Formula	System	Theory	Remark	Result
mono-H-terminated Ge(100)-(2×1) (one H bonded to each dimer atom)	etch step (*Ge)2GeI2 + I(g) → (*Ge)GeI3 + *Ge• (I• breaking the Ge-Ge back bond; once the site has reacted with 1 HI), 1.28 nm² supercell	HSE06-D3(BJ)//r2SCAN+rVV10 with a ωB97M-V cluster correction	r2SCAN+rVV10 missed its lab check on barriers; a structure isn't fully relaxed; its electronic state is in doubt; semilocal DFT tends to lower or remove radicals' barriers; the saddle may be that of another motion	E_b,rev 0.27 eV
Ge DB (Ge_2Si back-bonded) near SiO2/relaxed Si0.25Ge0.75(001)	0.5 Å into the Si0.25Ge0.75 from interface 2, total charge 0, reaction: Ge-H + HF → Ge-F + H2	RPBE	one path at one site in one model; the products have a lower arrangement; not checked against measurements	E_TS − E_FS 0.90 eV; E_FS − E_IS 0.59 eV
bare bixbyite In2O3(111)	etch step *InCl2 + HCl(g) → *InCl2-Cl + H (on 1 O) (HCl splitting its H-Cl bond; once the site has reacted with 2 HCl), 1.78 nm² cell	RPBE//r2SCAN+rVV10	not checked against measurements; other bonds change too; the product isn't quite the equation's; the reference surface relaxed to a lower form	E_a (reverse) 0.56 eV
a-SiO2 with 4.1 OH/nm²	reaction O-H* + SiMe3(NMe2) → O-SiMe3* + HNMe2 (first ligand exchange), 1.45 nm² supercell	RPBE//r2SCAN+rVV10	r2SCAN+rVV10 missed its lab check on barriers; a barrierless path may exist; a higher saddle may lie on the way; one patch of a glass that a learned potential made; the saddle covers only a later part of the step; the saddle covers only part of the step	E_b,rev referenced to the adsorbed products 1.23 eV